Computed values

compound	symmetry	method	computed band-gap energy [eV]	expt.
VMn4N5	I4/mmm, No. 139	DFT-HSE06	0.00	-
ZnPd5I	P4/mmm, No. 123	DFT-PBEsol	0.00	-
LiSn2O6H3	Cm, No. 8	DFT-HSE06	4.75	-
InLiTe2	P-4m2, No. 115	DFT-HSE06	1.69	InLiTe2 (tetragonal, I-42d): band gap 1.5 eV (direct)
CdSiP2	Pna21	DFT-r2SCAN	1.89	CdSiP2 (chalcopyrite, I-42d): band gap 2.2 eV (298 K)
AlZn7Cu16LaGe7S32	Cm, No. 8	B3LYP	1.63	-
CuCo2RhTe6	P-31m	r²SCAN+rVV10	0.00	-
ZnSn3O7	P-1	HSEsol	3.05	-
NaHf5Ta3Sb4S24	P312	DFT-r2SCAN	1.23	-
Ba3ScPt2Zn2O3	P4/mmm	DFT-r2SCAN	0.00	-
AlGaN2	Pna21, No. 33	DFT-HSE06	4.44	-
Mg16Cd7Sb2Te23	P1	HSEsol	1.89	-
Rb8Zn8Mo12O49	P1, No. 1	DFT-HSE06	4.79	-
Mg2NaKH6	R32, No. 155	DFT-HSE06	3.84	-
RuSrSi	P213, No. 198	DFT-r2SCAN	0.00	-
HfBa4O6	R-3c, No. 167	r²SCAN0	5.45	-